When the reaction Ru(dmbd)(CO)3* + O* → Ru(CO)3* + CH3C(CH2)C(CH2)(CH3)O* on Ru(0001) (dmbd: 2,3-dimethylbutadiene) is calculated with optB88-vdW//rev-vdW-DF2 (remark: the same calculation in rev-vdW-DF2 missed its lab check; a ligand is bound by another atom than usual; only an estimate, as no saddle converged), the activation barrier from the separately adsorbed reactants is 2.43 eV.

When the reaction Mo(CO)6* + O* → Mo(CO)5* + CO2* on Mo(110) precovered with 9.1 O per nm² (1.75 nm² surface supercell) is calculated with rev-vdW-DF2 (remark: this method missed its lab check on clean surfaces' barriers; the barrier may be too high, as the path starts above the reactants' lowest state; the saddle has no imaginary mode on a rigid slab), the activation barrier from the separately adsorbed reactants is 2.39 eV.